DFT results

Calculations on a sheet of IrO2 with MACE-MPA-0 (machine-learned potential) yield a mean 2D Young's modulus of 57.47 N/m.
Calculations on a sheet of Sb2Se3 with DFT-PBE yield a mean 2D Young's modulus of 65.69 N/m.
Calculations on a freestanding sheet of silicon (Si) with DFT-PBE yield a mean 2D Young's modulus of 69.81 N/m.
With PET-OMAD-S (machine-learned potential), we obtain for a freestanding sheet of lead(II) selenide (PbSe) a mean 2D Young's modulus of 44.12 N/m.
With PBE+D3(BJ), we obtain for a freestanding sheet of arsenic (As) a mean 2D Young's modulus of 36.94 N/m.
Calculations on a freestanding sheet of indium monosulfide (InS) with PET-OMat-S (machine-learned potential) yield a mean 2D Young's modulus of 50.01 N/m.
With DFT (LDA), we obtain for a freestanding sheet of aluminum monoselenide (AlSe) a mean 2D Young's modulus of 31.83 N/m.
Calculations on a freestanding sheet of ordered W0.5Mo0.5Se2 with DFT-r2SCAN yield a mean 2D Young's modulus of 116.1 N/m.